First-principles data

We ran vdW-DF2 on cesium rubidium technetium oxide (Cs$_{2}$RbTcO$_{4}$) (I$\bar{4}$2m) (remark: doubtful: it includes the strain energy of another functional's geometry) and found that its energy relative to the composition-weighted average of Cs$_{3}$TcO$_{4}$ and Rb$_{3}$TcO$_{4}$ in their I$\bar{4}$2m forms is 18.17 meV atom⁻¹.

We ran DFT (PBEsol) on cesium rubidium technetium oxide (CsRb$_{2}$TcO$_{4}$) (I$\bar{4}$2m) (remark: doubtful: the cell and its end members may not have kept one structure) and found that its energy relative to the composition-weighted average of Cs$_{3}$TcO$_{4}$ and Rb$_{3}$TcO$_{4}$ in their I$\bar{4}$2m forms is -6.865 meV atom⁻¹.